CuAu-I ordered In0.5Ga0.5As; HSE06; calculated band gap: 0.62 eV; vs measured: In0.5Ga0.5As (alloy, F-43m): band gap = 0.81 eV